Q: What does HSE06-D3(BJ) on r2SCAN+rVV10 geometries give for a bilayer of α-In2Se3-type In2Te3 (fourfold side down) in AbBcA CaAbC stacking (sites lettered from the bottom, anions in capitals) (remark: not checked against measurements; a layer's own planes slip at some shifts, so it may keep its form only by symmetry; sensitive to the layer spacing, which this method didn't relax)?
A: The energy relative to AbBcA BcCaB stacking is 26.54 meV per unit cell.